* BaIr₂PdGa₄ (R3̄m): DFT (r2SCAN) average Bader charge of Ba 1.20 e, average Bader charge of Ir -1.24 e, average Bader charge of Pd -0.37 e, average Bader charge of Ga 0.41 e
* LaAg2Zn4 (I4/mmm): DFT (r2SCAN) average Bader charge of La 1.39 e, average Bader charge of Ag -0.34 e, average Bader charge of Zn -0.18 e
* Hf₃Mn₈Al (P3m1): DFT (r2SCAN) average Bader charge of Hf 1.19 e, average Bader charge of Mn -0.49 e, average Bader charge of Al 0.35 e
* Cr₁₉S₃₀ (P1̄): DFT (r2SCAN) average Bader charge of Cr 1.40 e, average Bader charge of S -0.89 e
* C₁₂H₅CrF₁₀O₂P (P1̄): r2SCAN+rVV10 average Bader charge of Cr 1.08 e, average Bader charge of H 0.11 e, average Bader charge of C 0.50 e, average Bader charge of P 1.41 e, average Bader charge of O -1.22 e, average Bader charge of F -0.66 e
* YCo5P2 (Immm): DFT (r2SCAN) average Bader charge of Y 1.72 e, average Bader charge of Co -0.05 e, average Bader charge of P -0.74 e
* SrIrO₃ (R3̄c): DFT (r2SCAN) average Bader charge of Sr 1.63 e, average Bader charge of Ir 1.74 e, average Bader charge of O -1.12 e
* Rb₂Hg₃Sn₂S₈ (P2₁/c): r2SCAN+rVV10 average Bader charge of Rb 0.84 e, average Bader charge of Hg 0.56 e, average Bader charge of Sn 1.59 e, average Bader charge of S -0.82 e
* Cu₄Ti₇S₁₆ (R3m): DFT (r2SCAN) average Bader charge of Cu 0.65 e, average Bader charge of Ti 1.85 e, average Bader charge of S -0.97 e
* SrNiZn2Ga (Imm2): DFT (r2SCAN) average Bader charge of Sr 1.38 e, average Bader charge of Ni -0.48 e, average Bader charge of Zn -0.26 e, average Bader charge of Ga -0.38 e
* SrCa₂Sn₃Te₆ (C2/m): r2SCAN+rVV10 average Bader charge of Sr 1.44 e, average Bader charge of Ca 1.46 e, average Bader charge of Sn 0.79 e, average Bader charge of Te -1.12 e
* Li₄MnPdO₆ (C2): r2SCAN+U average Bader charge of Li 0.90 e, average Bader charge of Mn 1.99 e, average Bader charge of Pd 1.44 e, average Bader charge of O -1.17 e
* SrPdAl₄ (Cmcm): DFT (r2SCAN) average Bader charge of Sr 1.24 e, average Bader charge of Pd -3.38 e, average Bader charge of Al 0.54 e
* LaWGe₃ (P6₃/mmc): DFT (r2SCAN) average Bader charge of La 1.53 e, average Bader charge of W 0.35 e, average Bader charge of Ge -0.63 e
* Tl₂Ra₂Ca₂Cu₃O₁₀ (Imm2): r2SCAN+U average Bader charge of Tl 1.41 e, average Bader charge of Ra 1.60 e, average Bader charge of Ca 1.58 e, average Bader charge of Cu 1.03 e, average Bader charge of O -1.23 e
* Ni₈SiB₂ (C2/m): DFT (r2SCAN) average Bader charge of Ni 0.00 e, average Bader charge of Si 0.49 e, average Bader charge of B -0.24 e
* TiFe₃Co₄ (Pmmm): DFT (r2SCAN) average Bader charge of Ti 1.31 e, average Bader charge of Fe 0.23 e, average Bader charge of Co -0.50 e
* MnSn₂(BO₃)₂ (C2/m): r2SCAN+U+rVV10 average Bader charge of Mn 1.60 e, average Bader charge of Sn 1.41 e, average Bader charge of B 2.39 e, average Bader charge of O -1.53 e
* HfPt₂Ag (I4/mmm): DFT (r2SCAN) average Bader charge of Hf 1.93 e, average Bader charge of Pt -0.91 e, average Bader charge of Ag -0.11 e
* Ca₂Pt₃CuGe₄ (P4̄m2): DFT (r2SCAN) average Bader charge of Ca 1.45 e, average Bader charge of Pt -1.23 e, average Bader charge of Cu -0.05 e, average Bader charge of Ge 0.21 e
* CaCuAgSi₂ (I4̄m2): DFT (r2SCAN) average Bader charge of Ca 1.40 e, average Bader charge of Cu -0.15 e, average Bader charge of Ag -0.49 e, average Bader charge of Si -0.38 e
* Sc₃CuZn₂ (Cmmm): DFT (r2SCAN) average Bader charge of Sc 1.47 e, average Bader charge of Cu -1.61 e, average Bader charge of Zn -1.40 e
* TiTa2Si2 (P4/mbm): DFT (r2SCAN) average Bader charge of Ti 1.23 e, average Bader charge of Ta 0.72 e, average Bader charge of Si -1.33 e
* Ba₈Ag₂P (C2/m): DFT (r2SCAN) average Bader charge of Ba 0.68 e, average Bader charge of Ag -1.74 e, average Bader charge of P -1.93 e